Computed values

Formula; Space group; Theory; Formation energy [eV per atom]; experiment
SiS2; P2_1/c, monoclinic; r2SCAN+rVV10; -0.75; SiS2 (Ibam): formation enthalpy = -250.6 kJ/mol (298 K)
Os2IrB6; Pmmn, orthorhombic; r2SCAN; -0.18; -
RuIn3; P4_2/mnm, tetragonal; r2SCAN; -0.24; -
Sc3HfN4; Cmmm, orthorhombic; r2SCAN; -2.18; -
CuPdO2; I4122; r2SCAN+U; -0.77; -
K4CuIn5Se10; P-1, triclinic; r2SCAN+rVV10; -0.95; -
LiGaGe2As4; I-42m, tetragonal; r2SCAN; -0.25; -
Ba3SrNiO5; P4/nmm; r2SCAN+U; -2.51; -
Ta4OsBeSi2; I4/mcm, tetragonal; PBEsol; -0.47; -
GdCuO3; Pbcm, orthorhombic; r2SCAN; -2.24; -
Ni3Sn-type ZrNi3; -; r2SCAN; -0.44; -
MnFe2TiO6; R3, rhombohedral; r2SCAN+U; -2.24; -
KNbS2; P-6m2, hexagonal; r2SCAN+rVV10; -1.42; -
Si13Se2; P-4m2, tetragonal; r2SCAN+rVV10; -0.06; -
ScZr2N3; P-3m1; r2SCAN; -2.04; -
BaReOs3Si4; Cm, monoclinic; r2SCAN; -0.39; -